Computed values

rev-vdW-DF2 predicts that Ru(chd)(CO)3 adsorbed on Al-terminated RuAl(100) precovered with 22.3 Ru per nm² (1.61 nm² cell, chd: 1,3-cyclohexadiene) (remark: the surface itself rearranges; the layer rearranges into a higher form than its reference, and a lower one may exist; an adsorbate's ring lies on the surface, and has nearly left its metal; it may split as it lands; the search may have missed a lower arrangement of the layer) has an intra-adsorbate C–H bond length of 1.19 Å and a longest C–O bond in the adsorbed species of 1.32 Å.